Simulation summary

Cs3Ag2Cl2Br3 (I4/mmm) | DFT (LDA) | formation energy -1.5 eV/atom
TaPO₅ (P4/nmm), fixed TaSbO₅ cell | hybrid DFT (HSE06) | computed smallest direct gap 4.416 eV
Ca2MgPAs (Cmc21), +2.4% biaxial strain in the (010) plane | DFT (PBEsol) | volume 25 Å³/atom
Zn₂HgMgSe₄ (R3m) | DFT (PBEsol) (remark: without LO-TO splitting) | highest zone-center phonon 303 cm-1